Compound & Symmetry & Functional & Calculated E$_{g}$ [eV] \\
\hline
Cs$_{2}$Ag$_{2}$ZnAs$_{2}$ & C2/m & HSE06 with spin-orbit coupling & 2.45 \\